DFT results

r²SCAN+rVV10 gives inverse perovskite La3InN an unscreened plasma energy of the conduction electrons of 3.18 eV, an energy of the lowest-lying plasmon of 10.99 eV, a plasmonic FOM (−Re ε/Im ε) at 633 nm of 0.26, a solar absorptivity of the opaque material of 47 %, a T_vis of a 10 nm film of 32 % and a mean interband ε″ (800–2500 nm) of 21.
r²SCAN gives Pd6InSb2 (P-62m) a CIE 1976 lightness of 81, a CIELAB red-green coordinate a* of 0.00, a b* value of 8 and a chroma (C*ab) of 8.